We ran LAK on r2SCAN geometries on an O atom (bonded to 1 In and 2 Zn; 3.98 Å from the defect) at interstitial H (charge +1; as a hydroxyl; nearest metals In at 2.6 Å, In at 2.6 Å, In at 2.8 Å, Ga at 3.3 Å and In at 3.3 Å) in amorphous InGaZnO4 (remark: such values missed their lab check; a learned potential made the glass) and found that its oxygen-17 quadrupolar coupling C_Q is 4.57 MHz.
When GaN:S (P6₃mc) with [S] = 9.2×10²⁰ cm⁻³ (2.08% of N sites) (periodic charge-neutral doping, pristine r2SCAN lattice constants, SOC not included) is calculated with r2SCAN (remark: the same calculation in HSE06 missed its lab check), the calculated bandgap shift upon doping, measured between the host-like band edges is 0.022 eV.
We ran r2SCAN on the point defect Cl_Si in Mo3Si (trimolybdenum silicide) in Pm-3n, No. 223 (remark: not checked against measurements) and found that its relative formation energy of Cl (most stable site = 0) under extreme Mo-rich conditions, at which a native defect forms at no energy cost is 0.00 eV, its relative formation energy of Cl (most stable site = 0) under extreme Si-rich conditions, at which a native defect forms at no energy cost is 2.51 eV and its defect formation energy relative to the lowest-energy Cl site, with chemical potentials halfway between their extremes is 0.56 eV.
We ran harmonic transition-state theory on rev-vdW-DF2 on the reaction Rh(cod)(Cp)* → Rh(cyclo[CH2CH2CHCHCH2CHCHCH])(Cp)* + H* on Rh(111) precovered with 5.1 H per nm² (1.57 nm² cell, cod: 1,5-cyclooctadiene) (remark: this method missed its lab check on clean surfaces' barriers; may be too fast, as any rise to the separated fragments isn't counted) and found that its log10 k_fwd (s⁻¹) at 200 °C is 6.1, its log10 k_fwd (s⁻¹) at 300 °C is 7.4 and its log10 k_fwd (s⁻¹) at 400 °C is 8.4.
We ran r2SCAN+rVV10 on a vacuum-separated Hf0.5Zr0.5O2 (101) slab containing 12 cation planes and constructed from the nonpolar orthorhombic structure (space group Pbcn) (indices defined for lattice constants 4.9, 5.7, 5.2 Å, hafnium and zirconium occupying alternate planes, nothing adsorbed) (remark: not checked against measurements) and found that its avg. cation Bader charge, cation layer no. 7 from higher-vacuum-level surface is 2.68 e, its avg. cation Bader charge, cation layer no. 8 from higher-vacuum-level surface is 2.68 e, its avg. cation Bader charge, cation layer no. 9 from higher-vacuum-level surface is 2.68 e, its avg. cation Bader charge, cation layer no. 10 from higher-vacuum-level surface is 2.66 e, its avg. cation Bader charge, cation layer no. 11 from higher-vacuum-level surface is 2.65 e and its avg. cation Bader charge, cation layer no. 12 from higher-vacuum-level surface is 2.61 e.
When the band of the bend of SiH bonded to three Si (6 modes per cell) at the reacting site after the step Si-H* + SiCl4 → Si-SiCl3* + HCl on dimerized Si(100) slab (2×1 reconstruction, one terminal H per dimer atom) (1.2 nm² surface cell) is calculated with r2SCAN+rVV10 (remark: not checked against measurements; this method's intensities are noisy on Si and Ge, and weak ones by twofold or more; the product may have lower forms), the infrared band strength per cell for out-of-plane polarisation is 0.6 km/mol.
When the point defect Ni_Hf in monoclinic hafnium dioxide (charge +1, spin 1/2, about C1 symmetry, nucleus: Hf with 7 O at 2.03 to 2.40 Å, 2.4 Å from the atom with the most spin) is calculated with PBEsol on HSE06 geometries (remark: hardly checked against measurements for such a metal; a lower, rearranged state exists; the ground state is unsure; the isotropic part lacks core polarization), the isotropic component of the ¹⁷⁷Hf hyperfine tensor is -9.32 MHz and the b(¹⁷⁷Hf) in A∥ = a + 2b is -0.32 MHz.
When the gas-phase protolysis AlCl3 + HN(CH3)2 → Al(N(CH3)2)Cl2 + HCl is calculated with PBE0-D3(BJ)//ωB97X-D3(BJ), the 298 K reaction enthalpy is 51.9 kJ mol⁻¹.
When Ti(CH3NCH2)(N(CH3)2) adsorbed on Si-terminated TiSi(210) (axes b < c < a) is calculated with optB88-vdW//rev-vdW-DF2 (remark: the same calculation in rev-vdW-DF2 missed its lab check), the energy of formation from Ti(s), CH4(g), NH3(g) and H2(g) is 1.48 eV.
We ran scalar-relativistic PBE0 on an isolated system of one neutral zirconium atom and one neutral cadmium atom (zero of energy at infinitely separated atoms, lowest electronic state obtained) (remark: not checked against measurements) and found that its energy relative to the separated atoms at R = 0.7 Å is 953.2 eV, its energy relative to the separated atoms at R = 0.8 Å is 565.9 eV, its energy relative to the separated atoms at R = 0.9 Å is 342.2 eV, its energy relative to the separated atoms at R = 1 Å is 214.2 eV, its energy relative to the separated atoms at R = 1.1 Å is 138.4 eV and its energy relative to the separated atoms at R = 1.2 Å is 91.52 eV.
We ran r2SCAN-D4/SMD//B3LYP-D4 on the aqueous cleavage of the Al-N bond of Al(OH)2(H2O)-NHAl(OH)2(H2O) (a cluster model of AlN) by H3PO4 (3 further explicit waters, etchant at 1 mol/L, a path on which the metal first binds the new group) (remark: this method missed its lab check; the metal has fewer neighbors than in many solids, so may react far more easily than its film; the metal may hold too few waters; ωB97M-V's barriers on metals are below measured ones; forms with a further bridge, which can be much lower, were left out) and found that its Gibbs energy of activation at 25 °C taken as the largest increase from the reactants or any preceding minimum is 50.6 kJ mol⁻¹ and its log10 of the Eyring rate constant per bond (s⁻¹) at 25 °C and 1 M etchant is 3.9.
When the bimolecular gas-phase addition step NH3 + MoOCl3 → Mo(NH2)(OH)Cl3 is calculated with transition-state theory with Eckart tunneling on ωB97M-V//ωB97X-D3(BJ) (remark: not checked against measurements; may be far slower at low pressure; the pair may be trapped as a complex), the log₁₀ reaction probability per collision (100 °C, high-pressure limit) is -18.9, the log₁₀ reaction probability per collision (200 °C, high-pressure limit) is -16.2, the log₁₀ reaction probability per collision (300 °C, high-pressure limit) is -14.3 and the log₁₀ reaction probability per collision (400 °C, high-pressure limit) is -12.9.
We ran r2SCAN on the point defect Cr_Ni in beta-nickel monoaluminide (remark: not checked against measurements) and found that its relaxation volume is 5.6 Å3, its solute local moment is 3.0 Bohr magnetons, its defect-induced magnetic moment change ΔM is 3.9 Bohr magnetons, its biaxial strain coefficient of the formation energy, (001) plane, tensile strain positive is -44 meV/% and its formation energy change per unit tensile strain under [100] uniaxial stress is -14 meV/%.
We ran r2SCAN+rVV10 on the reaction Hf(NMe2)4 → C8H23HfN4* + H* (by C-H scission; Hf(NMe2)4 = tetrakis(dimethylamido)hafnium) at a full inhibitor layer of benzenethiol (bound by PhSH → C6H5* + S* + ½ H2; 1.9 per nm²), less one molecule per cell, on clean (0001) facet of Ru (surface cell area 1.57 nm²) and found that its reacting C–H bond distance at the saddle point is 1.49 angstrom, its reacting H–Ru bond distance at the saddle point is 1.74 angstrom and its reacting C–Ru bond distance at the saddle point is 2.27 angstrom.
We ran PBEsol on randomly placed C atoms on N sites in HfN (hafnium mononitride) in Fm-3m, No. 225 (24% of N sites, equivalent to 12.0 per 100 total lattice sites) and found that its g(EF), electronic density of states per atom at the Fermi level is 0.27 states/(eV atom).
We ran PBEsol on polar orthorhombic (Pca21) Hf0.5Zr0.5O2 with Gd on 3.12% of the cation sites and F on 1.56% of the anion sites (zero pressure, one Zr16Hf15GdO63F SQS) (remark: not checked against measurements) and found that its VRH bulk modulus is 211 GPa and its GH is 105 GPa.
We ran r2SCAN-D4//ωB97X-D3(BJ) on the gas-phase dissociation Ir(Me-amd)(CO) → Ir(Me-amd) + CO (Me-amd: N,N'-dimethylacetamidinato) (remark: not checked against measurements) and found that its bond dissociation energy (BDE) at 0 K is 3.61 eV.
We ran r2SCAN+rVV10 on one Ar atom in amorphous BN with sp² bonding (most stable location in one simulation box, center-to-nearest-atom distance in undisturbed glass: 3.05 Å, shortest contact: Ar···B 3.09 Å) (remark: not checked against measurements; the glass is a bond-switching model) and found that its insertion energy (from the gas phase, negative when bound) is -0.28 eV and its zero-point energy correction to the solution energy is 0.01 eV.
We ran scalar-relativistic r2SCAN on an isolated system of one neutral xenon atom and one neutral tungsten atom (unrestricted formalism, lowest electronic state obtained) and found that its net number of unpaired electrons at 3 Å is 6 and its net number of unpaired electrons at 3.25 Å is 6.
We ran B2GP-PLYP-D3(BJ)//ωB97X-D3(BJ) on the gas-phase dissociation Sc(NH2)3 → Sc(NH2)2 + NH2 (remark: not checked against measurements) and found that its bond dissociation energy (BDE) at 0 K is 4.37 eV.
We ran optB88-vdW//rev-vdW-DF2 on an adlayer of CH3C on Co/Si-terminated CoSi(100) (1.17 nm² cell) (remark: not checked against measurements; the surface itself rearranges) and found that its ΔEf per adsorbate at 8.5 nm^-2 vs. CH4(g) and H2(g), mean is 2.38 eV and its ΔEf per adsorbate at 10.2 nm^-2 vs. CH4(g) and H2(g), mean is 2.58 eV.
We ran r2SCAN on r2SCAN+rVV10 geometries on an In atom (bonded to 3 C) of gaseous triethylindium (InEt3) (in the isolated-molecule limit) and found that its Bader charge on In in the ground state is 1.14 e and its q_Bader(In) with the core hole (hole charge included) is 1.48 e.
When the gas-phase reaction SnCl3(OH) → SnCl2(OH) + Cl is calculated with a collision-limit estimate on CCSD(T)//PBE0-D3(BJ) (remark: not checked against measurements), the upper bound on log10(k∞/s⁻¹) at 200 °C is -21.8, the upper bound on log10(k∞/s⁻¹) at 300 °C is -15.0 and the upper bound on log10(k∞/s⁻¹) at 400 °C is -10.2.
We ran r2SCAN+rVV10 on the reaction Mo(CO)6 → Mo(CO)5* + CO* (dissociative adsorption) on unpassivated Al(111) surface (1.10 nm² supercell) and found that its change in activation energy on including ZPE, with the adsorbed state as the initial state is -0.04 eV, its zero-point energy correction to the transition-state energy relative to the separated reactants is -0.04 eV, its zero-point energy correction to the adsorption energy before reaction is 0.01 eV and its zero-point energy correction to the reaction energy from the separated reactants to the product is -0.03 eV.
We ran optB88-vdW//rev-vdW-DF2 on the reaction AlH(N(CH3)2)2* → Al(N(CH3)2)2* + H* on Al/Sc-terminated Al3Sc(111) (remark: this method puts whole depositions too far uphill) and found that its ΔrE for separately adsorbed species is -0.07 eV.
We ran HSE06 on r2SCAN geometries on an O atom (bonded to 2 In and 1 Ga; 3.41 Å from the defect) at interstitial H (charge +1; as a hydroxyl; nearest metals Zn at 2.3 Å, In at 2.6 Å, In at 2.7 Å, In at 2.9 Å and In at 2.9 Å) in amorphous multicomponent oxide with In, Ga and Zn cations in a mole ratio of 2:1:1 (remark: such values missed their lab check; a learned potential made the glass) and found that its oxygen-17 quadrupolar coupling C_Q is 5.37 MHz.
We ran r2SCAN on an O atom (bonded to 4 Zn at 1.94 to 1.99 Å) in amorphous In-Ga-Zn oxide (In:Ga:Zn = 3:1:2) (defect-free, quenched sample 3) (remark: such values missed their lab check; a learned potential made the glass; the sign means little, as η is near 1) and found that its oxygen-17 quadrupolar coupling C_Q is 0.65 MHz and its quadrupolar asymmetry is 0.96.
When orthorhombic molybdenum hemicarbide (r²SCAN geometry, a < c < b setting) is calculated with r2SCAN + SOC, the ballistic conductance per unit area across the (111) plane is 0.704 ×10¹⁵ S/m².
When monoclinic (P21/c) ZrO2 with La on 6.25% of the cation sites and V on 6.25% of the cation sites (stress-free, one quasi-random Zr28La2V2O64 cell) is calculated with HSE06 (remark: not checked against measurements), the mean high-frequency relative permittivity is 4.58.
We ran r2SCAN on polar orthorhombic (Pca21) ZrO2 with In on 12.5% of the cation sites and compensating vacancies on 3.12% of the O sites (stress-free, one quasi-random Zr28In4O62 cell, uniform polarization reversal with oxygen crossing the cation planes, through Pbcm) (remark: not checked against measurements) and found that its barrier height for polarization switching is 140.5 meV per formula unit, its ΔE between final and initial polarization states, E_final − E_initial, with dopants kept on their original sites is 6.9 meV per formula unit and its Psp (half the switching charge along c) is 70.0 μC/cm².
When the reaction HCl* + O* → OH* + Cl* on Mo/N-terminated β-Mo2N(001) is calculated with r2SCAN+rVV10//rev-vdW-DF2 (remark: the same calculation in rev-vdW-DF2 missed its lab check; no saddle, as the path falls straight to the products; the top lies below the separated reactants or products), the Ea along the proposed path (from separately adsorbed reactants) is -0.56 eV.
When the recoil ejection of Al from the surface of bare α-Al2O3(1-102) (Al atom 0.41 Å below the topmost atom, with 5 Al-O bonds to the surface, 19.8 eV recoil along the outward surface normal, 1.22 nm² cell, 0 K, single trajectory) is calculated with r2SCAN molecular dynamics, the PE gain (t = 42.14 fs) is 12.79 eV, the PE gain (t = 51.17 fs) is 13.63 eV, the PE gain (t = 61.05 fs) is 14.06 eV, the PE gain (t = 71.77 fs) is 14.19 eV and the PE gain (t = 83.26 fs) is 14.66 eV.